formula; space group; case; theory; remark; result
rock-salt tin selenide; -; neutral tin-on-selenium antisite defect (SnSe), 32-atom cell; PBEsol; doubtful: the moment doesn't fit the electron count, so bands are partly filled on this k-mesh; "net spin magnetic moment per cell 0.652 μ_B; maximum local spin moment 0.074 μ_B"
GeSn₃; P4̄m2; neutral missing germanium atom (VGe), under -1.6% of biaxial strain in the (001) plane, 32-atom cell; PBE; -; DOS near E_F (about ±0.4 eV) 0.314 states/eV per atom